formula	symmetry	case	theory	remark	initial-state EB(defective) − EB(pristine) for Zn 2p, averaged over 4 atoms 3.2 Å from the defect center [eV]	mean Zn 2p BE shift vs. defect-free bulk in the initial-state approximation (3 atoms 3.3 Å from the defect centre, lower-valued of 2 groups at this distance) [eV]	initial-state ΔEB(Zn 2p) w.r.t. perfect crystal (avg. of 2 atoms at r = 3.3 Å from defect center, higher-valued of 2 site types at this r) [eV]	initial-state EB(defective) − EB(pristine) for Zn 2p, averaged over 2 atoms 3.4 Å from the defect center [eV]
wurtzite ZnO	P63mc	As on Zn's site, charge +1	DFT (r2SCAN)	such values missed their lab check, which had only other elements	0.85	0.27	0.84	0.66